DFT results

CdI2-type TiCl2 / r²SCAN / volume: 23 Å³ per atom
YFe3Rh2 (space group P6/mmm) / GGA-PBE / volume: 16 Å³ per atom